crystal  case  theory  remark  result
clean Si(111)-2x2, adatom model  reaction SiH2I2(g) → SiH2I* + I* (dissociative adsorption; SiH2I goes to the Si rest atom and I to the Si adatom) at an adatom and the nearest rest atom (bare Si and bare Si), 1.54 nm² cell  transition-state theory on HSE06-D3(BJ)//r²SCAN+rVV10  r2SCAN+rVV10 missed its lab check on barriers  log10 of the number of barrier crossings per second per free site from the gas at 1 Torr, 400 °C 4.2; log10 of the number of barrier crossings per second per free site from the gas at 1 Torr, 600 °C 3.4; log10 of the number of barrier crossings per second per free site from the gas at 1 Torr, 800 °C 2.9; log10 of the number of barrier crossings per second per free site from the gas at 1 Torr, 1000 °C 2.6; log₁₀ of the first-order rate constant for reaction from the adsorbed state, in s⁻¹, at 400 °C 9.8; log₁₀ of the first-order rate constant for reaction from the adsorbed state, in s⁻¹, at 600 °C 10.4
4H-SiC(0001) with a monolayer of H (one on each outermost Si atom)  etch step (*C)2Si(OH)2 + H2O(g) → (*C)Si(OH)3 + *CH (H2O breaking the Si-C back bond; once the site has reacted with 1 H2O), 0.98 nm² cell  transition-state theory on RPBE//r²SCAN+rVV10  r2SCAN+rVV10 missed its lab check on barriers; on the hexagonally stacked one of this polytype's two terraces  decadic logarithm of the barrier-crossing frequency per vacant site in s⁻¹ from the gas at 1 Torr and 25 °C -37.8; decadic logarithm of the barrier-crossing frequency per vacant site in s⁻¹ from the gas at 1 Torr and 250 °C -21.0; decadic logarithm of the barrier-crossing frequency per vacant site in s⁻¹ from the gas at 1 Torr and 600 °C -12.0
F-terminated diamond(100)-(2×1) with one F per dimer atom  etch step (*C)2(*CF)CF + F(g) → (*C)(*CF)CF2 + *C• (F• breaking the C-C back bond), 1.01 nm² cell  transition-state theory on RPBE//r²SCAN+rVV10  r2SCAN+rVV10 missed its lab check on barriers; semilocal DFT tends to lower or remove radicals' barriers  common logarithm of the reaction frequency per free site in s⁻¹ at 25 °C, gas supplied at 1 Torr -52.2; common logarithm of the reaction frequency per free site in s⁻¹ at 250 °C, gas supplied at 1 Torr -28.3; common logarithm of the reaction frequency per free site in s⁻¹ at 600 °C, gas supplied at 1 Torr -15.5
β-Si3N4(0001) with 6.0 NH2 and 6.0 NH per nm²  reaction N-SiH2(NEt2)* + N2H4 → N-SiH2(NHNH2)* + HNEt2 (co-reactant's ligand exchange; following N-H* + SiH2(NEt2)2 → N-SiH2(NEt2)* + HNEt2; the grafted Si is bonded to one NH of the surface), 1.50 nm² cell  transition-state theory on r²SCAN+rVV10  this method missed its lab check on barriers  log10 of the number of barrier crossings per second per free site from the gas at 1 Torr and 100 °C -11.3; log10 of the number of barrier crossings per second per free site from the gas at 1 Torr and 200 °C -8.6; log10 of the number of barrier crossings per second per free site from the gas at 1 Torr and 300 °C -6.7; log10 of the number of barrier crossings per second per free site from the gas at 1 Torr and 400 °C -5.4; log10 of the first-order rate constant in s⁻¹ for barrier crossing from the adsorbed state at 100 °C -6.4; log10 of the first-order rate constant in s⁻¹ for barrier crossing from the adsorbed state at 200 °C -2.5
amorphous SiO2 slab carrying 4.1 F atoms per nm² of surface  etch step (*O)SiF3 + CH3F(g) → *OCH3 + SiF4(g) (CH3F breaking the last Si-O back bond; once the site has reacted with 2 HF), at the Si that starts bonded to F at 1.56, F at 1.57, F at 1.57 and O at 1.60 Å, whose 1.60 Å bond breaks, 1.45 nm² cell  transition-state theory on HSE06-D3(BJ)//r²SCAN+rVV10  r2SCAN+rVV10 missed its lab check on barriers; one patch of a glass that a learned potential made; one site of one small amorphous model; the surface is metastable, as it has a lower form  decadic logarithm of the barrier-crossing frequency per vacant site in s⁻¹ from the gas at 1 Torr and 25 °C -45.3; decadic logarithm of the barrier-crossing frequency per vacant site in s⁻¹ from the gas at 1 Torr and 250 °C -25.5; decadic logarithm of the barrier-crossing frequency per vacant site in s⁻¹ from the gas at 1 Torr and 600 °C -14.7; base-10 logarithm of the first-order rate constant in s⁻¹ for reaction of the adsorbed reactant at 25 °C -40.5; base-10 logarithm of the first-order rate constant in s⁻¹ for reaction of the adsorbed reactant at 250 °C -18.8; base-10 logarithm of the first-order rate constant in s⁻¹ for reaction of the adsorbed reactant at 600 °C -7.2
Ge(110) surface with each topmost Ge atom bonded to one H atom  etch step (*Ge)(*GeH)2Ge(NH2) + HCl(g) → (*Ge)(*GeH)GeCl(NH2) + *GeH2 (HCl breaking the Ge-Ge chain bond), 1.36 nm² cell  transition-state theory on RPBE//r²SCAN+rVV10  r2SCAN+rVV10 missed its lab check on barriers; a higher saddle may lie on the way  decadic logarithm of the barrier-crossing frequency per vacant site in s⁻¹ from the gas at 1 Torr and 25 °C -26.7; decadic logarithm of the barrier-crossing frequency per vacant site in s⁻¹ from the gas at 1 Torr and 250 °C -14.1; decadic logarithm of the barrier-crossing frequency per vacant site in s⁻¹ from the gas at 1 Torr and 600 °C -7.3